First-principles data

Calculations on the reaction MoCp2Cl2* + B* → MoCp2Cl* + BCl* on Mo(110) with rev-vdW-DF2 (remark: the barrier may be far too high, as the path may not begin at the reactant's lowest pose) yield a dTS(Mo-Cl), breaking bond of 3.62 Å, a Cl-B separation at the saddle point for the nascent bond of 2.37 Å, a magnitude of the imaginary frequency at the transition state in the rigid-slab approximation of 151 1/cm, a total net Bader charge of the adsorbed species in the TS geometry of -2.04 e and a zero-point energy correction to the forward activation energy of 0.01 eV.
With rev-vdW-DF2, we obtain for MoO₂Cl* → MoO₂* + Cl* on the Mo/N-terminated β-Mo₂N(001) surface a dTS(Mo-Cl), breaking bond of 2.46 Å, a magnitude of the imaginary frequency at the transition state in the rigid-slab approximation of 84 1/cm, a total net Bader charge of the adsorbed species in the TS geometry of -1.21 e and a zero-point energy correction to the forward activation energy of -0.03 eV.